C4Sc2Ta3 in C2/m, (001) surface, 6.9 Å film by r²SCAN => mean distance to the closest neighbouring atom 2.168 Å, geometric slab thickness excluding atomic radii 5.289 Å, minimum interatomic distance 2.121 Å
Al6GaN8Y in P-42m, neutral nitrogen vacancy (next to 3 Al and 1 Ga), 32-atom cell, from the pure elements by OFR2 (remark: doubtful: it includes the strain energy of another functional's geometry) => formation energy 5.08 eV
AlInO6Sc2 in Cm by r²SCAN (remark: doubtful: the cell and its end members may not have kept one structure) => InSc3O6–InAl3O6 mixing energy (Cm endmembers as reference) 40.13 meV per atom
IrPSb in P21/c by r²SCAN => heat of formation -0.65 eV per atom